Calculated properties

A surface Zr atom (bonded to 6 O, and to O of the adsorbate; 1.4 Å below the adsorbate-free surface's top heavy atom; one of 2 alike) beside reacted dicobalt hexacarbonyl tert-butylacetylene (rearranged) on clean m-ZrO2(-111) (at a coverage of 0.75/nm²) was studied in r2SCAN+rVV10 (remark: other products may be lower), where its shortest bond length Zr-O equals 2.05 Å, its longest bond length Zr-O equals 2.16 Å and its bond length Zr-O (to the adsorbate) equals 2.55 Å.